Calculated properties

amorphous HfO2 with 6.7 OH per nm², reaction ZrCl4 → ZrCl3* + Cl*, 1.19 nm² cell, gas at 10 Pa by transition-state theory on HSE06-D3(BJ)//r²SCAN+rVV10 (remark: r2SCAN+rVV10 missed its lab check on sticking probabilities; includes a surface proton's move; one patch of a glass that a learned potential made; the product can fall back, so it assumes a further step that takes 1 s) -> lg(r_net / s⁻¹) per site, competing pathways excluded, T = 150 °C -3.8, lg(r_net / s⁻¹) per site, competing pathways excluded, T = 250 °C -2.9, lg(r_net / s⁻¹) per site, competing pathways excluded, T = 350 °C -2.3, lg(r_net / s⁻¹) per site, competing pathways excluded, T = 450 °C -1.9
t-Hf₀.₅Zr₀.₅O₂:Gd (P42/nmc) with 6.25% Gd on the cation sublattice and 1.56% charge-compensating V_O on the O sublattice, clamped to the polar phase's (111) plane at 0% biaxial strain, in its own lowest orientation, one quasi-random Hf15Zr15Gd2O63 cell by r²SCAN+rVV10 (remark: this method missed its lab check; the tetragonal cell is distorted, and is tetragonal only on average) -> average clamped static dielectric constant 35.4, out-of-plane static permittivity at fixed strain, fourfold axis about 55° from the film normal 37.3, minimum principal value of the static relative permittivity tensor at fixed strain 23.1, second-largest principal static permittivity at constant strain 35.5, highest principal static relative permittivity at constant strain 47.7
second transition state in the aqueous cleavage of the Y-O bond of Y(OH)2(H2O)-OSi(OH)3 (a cluster model of a silicate of Y) by HCl, 3 further explicit waters, etchant at 1 mol/L, its parts already together, a path on which the metal first binds the new group; at this point: Y-O breaks by B3LYP-D4/C-PCM -> yttrium–oxygen separation along the bond to the leaving group 3.104 Å, magnitude of the imaginary frequency ν‡ 97 cm-1
low-density amorphous InGaZnO₄ (5.24 g/cm³), Ga atom (bonded to 4 O; 2.96 Å from the defect) at an O vacancy holding two H (charge 0; as two H on metals; the missing O was bonded to 2 Ga and 1 Zn; nearest metals Ga at 1.9 Å, Zn at 2.1 Å, Ga at 2.2 Å, In at 3.4 Å and Ga at 3.7 Å) by r2SCAN meta-GGA (remark: such values missed their lab check; a learned potential made the glass) -> ⁷¹Ga QCC (C_Q) -17.9 MHz, EFG tensor asymmetry 0.47
gas-phase reaction [ZnH(NEtMe)]2 → 2 ZnH(NEtMe) by a collision-limit estimate on CCSD(T)//PBE0-D3(BJ) (remark: not checked against measurements) -> upper limit of log10 k∞ (k∞ in s⁻¹) at 200 °C 1.7, upper limit of log10 k∞ (k∞ in s⁻¹) at 300 °C 4.9, upper limit of log10 k∞ (k∞ in s⁻¹) at 400 °C 7.1
the reaction Ru(acac)2* → Ru(CH3C(O)CC(CH3)O)(acac)* + H* on Ru/Si-terminated CsCl-type RuSi(110), acac: acetylacetonate by optB88-vdW//rev-vdW-DF2 (remark: the same calculation in rev-vdW-DF2 missed its lab check) -> activation barrier relative to the adsorbed reactant 2.20 eV
K–V pair (neutral atoms, isolated), lowest electronic state found, head-on collision, by centre-of-mass energy by scalar-relativistic LDA (remark: not checked against measurements) -> distance of closest approach r_0 at E = 1000 eV 0.4792 Å, distance of closest approach r_0 at E = 3000 eV 0.319 Å
bare, unpassivated (110) NiAl, surface Al atom (bonded to 6 Ni and 4 Al, and to C of the adsorbate; level with the adsorbate-free surface's top heavy atom) beside intact adsorbed CH2, coverage 1.08 per nm² by PBEsol ΔSCF on r²SCAN+rVV10 geometries (remark: its lab check passed, but had no case like this; its calibration, in a metal, may not carry over) -> Al 2p3/2 core-level binding energy relative to E_F (calibrated against one experimental peak) 72.77 eV
gas-phase reaction In(OAc) → In + OAc by ωB97M-V//PBE0-D3(BJ) (remark: not checked against measurements; spin-orbit coupling is treated only roughly) -> bond dissociation enthalpy (BDE) at 298 K 428.5 kJ/mol, Gibbs free energy change of the reaction at 298 K and 1 bar 392 kJ/mol, Gibbs free energy change of the reaction at 500 K and 1 bar 367 kJ/mol, Gibbs free energy change of the reaction at 700 K and 1 bar 341 kJ/mol
the aqueous cleavage of the Si-O bond of Si(OH)F2-OSiH3 (a cluster model of SiO2) by HF2⁻, 3 further explicit waters, etchant at 1 mol/L, associative path by LC-ωPBE-D3(BJ)/SMD//B3LYP-D4 (remark: this method missed its lab check) -> ΔG‡ of TS4 (Si–O bond scission) measured from the separated reactants at 25 °C 14.2 kJ/mol, G(product complex) − G(separated reactants) at 25 °C -7.6 kJ/mol
substitutional nitrogen impurity (N_O) in amorphous In-Ga-Zn-O of composition In:Ga:Zn = 4:1:1, at an O site originally bonded to Zn at 2.02 Å, In at 2.16 Å, In at 2.16 Å, In at 2.39 Å, Fermi level at the conduction band minimum, against ½N2 and ½O2 by r2SCAN meta-GGA (remark: a learned potential made the glass; not checked against measurements, and a related check on crystals missed; one site in one model) -> E_f (q = +1) 5.45 eV, E_f (q = -1) 4.41 eV
reaction MoO2Br2(g) + H2O(g) → Mo(s) + 3/2 O2(g) + 2 HBr(g) by ωB97M(2) with measured sublimation enthalpies (remark: the same calculation in ωB97M-V missed its lab check) -> enthalpy of reaction at 298 K 7.38 eV
Si-doped wurtzite Al₀.₇₅Sc₀.₂₅N with Si on 6.25% of cation sites and charge-compensating vacancies on 2.08% of cation sites, (0001) film at 0% biaxial strain, one quasi-random Al32Sc12Si3N48 cell, single domain by r²SCAN+rVV10 (remark: not checked against measurements) -> elastic stiffness coefficient c11 (Voigt notation) 324 GPa, elastic stiffness coefficient c12 (Voigt notation) 145 GPa, elastic stiffness coefficient c13 (Voigt notation) 119 GPa, elastic stiffness coefficient c33 (Voigt notation) 241 GPa, elastic stiffness coefficient c44 (Voigt notation) 101 GPa
pristine (100) surface of TiN, reaction Ru(tmm)(CO)3 → Ru(tmm)(CO)2* + CO* (Ru(tmm)(CO)3 = tricarbonyl(trimethylenemethane)ruthenium) at a full inhibitor layer of hexafluoroacetylacetone (enol) (bound by Hhfac → C5HO2F6* + ½ H2; 2.8 per nm²), less one molecule per cell,, 1.78 nm² cell by optB88-vdW//r²SCAN+rVV10 (remark: not checked against measurements; its electronic state is in doubt; the inhibitors move aside, over an unknown barrier) -> transition-state level, with the zero of energy at the separated reactants 0.67 eV, barrier height measured from the adsorbed state 1.47 eV, TS energy on the inhibited surface relative to that on the uninhibited surface, each at its best site 1.24 eV, ΔE, separated reactants → adsorbed products 0.35 eV
gaseous AlH3(NMe3) by PBE0-D3(BJ) -> d_Al-H (central atom-ligand bond) 1.604 Å, d_Al-N (central atom-ligand bond) 2.051 Å, central Al atomic charge from intrinsic atomic orbitals 0.51 e, Bader partial charge on the Al centre 2.27 e
α-aluminium oxide, Sb-on-Al substitution, charge -3, spin 1/2, about C1 symmetry, nucleus: O with 3 Al at 1.78 to 1.86 Å and 1 Sb at 2.34 Å, 2.34 Å from the atom with the most spin by HSE06 hybrid DFT (remark: this charge is never the stable one) -> isotropic hyperfine interaction with the oxygen-17 nucleus -117 MHz, ¹⁷O dipolar hyperfine coupling T (A∥ = a_iso + 2T) -15.6 MHz, e²qQ/h for ¹⁷O 3.66 MHz, asymmetry parameter of the electric-field-gradient (EFG) tensor 0.75, Voronoi atomic spin population ρ 0.107 electrons, spin-up minus spin-down s occupation in the atom's PAW sphere 0.013 electrons